Task: estimate the r2SCAN+rVV10 result for ScLa<sub>2</sub>Sb<sub>2</sub> in P4/mbm, no. 127.
Answer: absolute value of the spin moment μ<sub>S</sub> at the Sc site (SOC included) 0.27 μB and total spin magnetization with SOC 0.85 μB per formula unit

Q: What does DFT-r2SCAN give for Fe<sub>2</sub>Sc<sub>3</sub>Ge<sub>3</sub> in Cmcm, no. 63?
A: The B<sub>0</sub> is 102 GPa.